Simulation summary

DFT-PBEsol run on fcc Cu(111) / bcc Mo(110) junction, most stable of 3 small samples, stacked bottom to top, 10:8 surface unit cells, max. strain 0.9%, 6° twist between close-packed directions, the two interfacial planes randomly intermixed (~50% of atoms exchanged) (remark: the same calculation in r2SCAN missed its lab check; the mixing is imposed, and needn't be stable) finished: work of adhesion (between the lower Cu and the upper Mo, including the energy of unmixing) = 2.53 J/m²